DFT results

According to r2SCAN meta-GGA, the manganese iron phosphide MnFe6P4 in No. 187 has a real part of the dielectric constant at a wavelength of 633 nm of 0.13 and an Im(ε) at 633 nm of 22.
According to r2SCAN meta-GGA, TaFe5 in F-43m has a real part of the dielectric constant at a wavelength of 633 nm of -0.59 and an Im(ε) at 633 nm of 32.
According to r2SCAN meta-GGA, the Ca-Mg-In compound Ca3Mg2In2 in No. 71 has a real part of the dielectric constant at a wavelength of 633 nm of -13 and an Im(ε) at 633 nm of 16.
According to r2SCAN meta-GGA, LaMgSn in P63/mmc has a real part of the dielectric constant at a wavelength of 633 nm of 3.9 and an Im(ε) at 633 nm of 21.
According to r2SCAN meta-GGA, the scandium nickel arsenide ScNi4As2 in No. 136 has a real part of the dielectric constant at a wavelength of 633 nm of -1.2 and an Im(ε) at 633 nm of 13.
According to r2SCAN meta-GGA, Zr6BP2 in P-62m has a real part of the dielectric constant at a wavelength of 633 nm of 0.97 and an Im(ε) at 633 nm of 28.
At the r2SCAN meta-GGA level, YSbS in I4/mmm shows a real part of the dielectric constant at a wavelength of 633 nm of 1.7 and an Im(ε) at 633 nm of 5.5.
According to r2SCAN+rVV10, MgBi2 in C2/m has a real part of the dielectric constant at a wavelength of 633 nm of -6.5 and an Im(ε) at 633 nm of 28.
At the r2SCAN meta-GGA level, the Sc-Ni-Al compound ScNiAl5 in No. 123 shows a real part of the dielectric constant at a wavelength of 633 nm of 9.4 and an Im(ε) at 633 nm of 29.
According to r2SCAN meta-GGA, Sr3Pt2Sn3 in C2/m has a real part of the dielectric constant at a wavelength of 633 nm of -3.0 and an Im(ε) at 633 nm of 12.
According to r2SCAN meta-GGA, the calcium platinum silicide CaPtSi2 in No. 63 has a real part of the dielectric constant at a wavelength of 633 nm of 0.15 and an Im(ε) at 633 nm of 14.
According to r2SCAN meta-GGA, MgCa2SbN in No. 123 has a real part of the dielectric constant at a wavelength of 633 nm of 10 and an Im(ε) at 633 nm of 3.3.
According to r2SCAN meta-GGA, the titanium indium boride Ti3InB in No. 221 has a real part of the dielectric constant at a wavelength of 633 nm of 18 and an Im(ε) at 633 nm of 24.
According to r2SCAN meta-GGA, the Co-Ni-Al compound Co2NiAl4 in No. 166 has a real part of the dielectric constant at a wavelength of 633 nm of -4.9 and an Im(ε) at 633 nm of 13.
At the r2SCAN+U level, the barium uranium oxide BaU4O10 in No. 139 shows a real part of the dielectric constant at a wavelength of 633 nm of 4.9 and an Im(ε) at 633 nm of 0.87.
At the r2SCAN meta-GGA level, the lanthanum nickel silicide LaNiSi in No. 14 shows a real part of the dielectric constant at a wavelength of 633 nm of 3.4 and an Im(ε) at 633 nm of 17.